According to TPSS, alpha-Sn (Fd-3m) (sheared by +6.75% between the [110] and [001] axes) has a calculated VBM–CBM gap of 0.00 eV. In the lab, unstrained Sn (α, Fd-3m) shows a band gap of 0.0 eV (300 K).